Simulation summary

Calculations on the N–P complex (NO–PSi) in tetragonal HfSiO<sub>4</sub> (space group I4<sub>1</sub>/amd) (charge 0, atom: Hf with 1 N at 2.11 Å and 7 O at 2.12 to 2.30 Å, 2.1 Å from the defect) with HSE06 ΔSCF on r²SCAN geometries (remark: such values missed their lab check, which had only other elements; the frozen core may make Hf's shifts 10 to 20% too large) yield a core-level Hf 4f binding-energy shift (relative to the perfect crystal) of -0.43 eV.